Calculated properties

Crystal & Space group & System & Method & Remark & Result \\
\hline
Hf₄CuN₂S & P6̄m2 & - & PET-OMat-S (machine-learned potential) & - & G_VRH 80.28 GPa; Young's modulus (Voigt–Reuss–Hill average) 205.8 GPa; second-order elastic constant C11 264.4 GPa; second-order elastic constant C12 94.78 GPa; second-order elastic constant C13 117.4 GPa; second-order elastic constant C33 226.9 GPa \\
MgSc₃O & Pmmm & - & DFT (PBEsol) & - & isotropic aggregate V_P 6.671 km/s; aggregate shear-wave velocity V_S 3.931 km/s; Debye temperature derived from elastic moduli 494.0 K \\
SrCaAu₂Sb₂ & Cm & - & AM05 & doubtful: the cell and its end members may not have kept one structure & alloy formation enthalpy from the P6̄m2 parent compounds SrAuSb and CaAuSb 7.394 meV per atom \\
Co₂N & Pnnm & biaxially strained by +2.4% in the (001) plane & r2SCAN meta-GGA & - & softest optical mode frequency at q = 0 (negative if unstable) 104.6 cm-1 \\